First-principles data

crystal	symmetry	system	theory	E − E(Cmce, form 1) [meV per atom]
SnO	Cmce	started as Cmc21	PBE+D3(BJ)	-0.090